| Formula | Space group | Theory | Calculated band gap [eV] |
|---|---|---|---|
| Ag2MgTe2 | P4_2/nmc | DD-r2SCANH with spin-orbit coupling | 1.28 |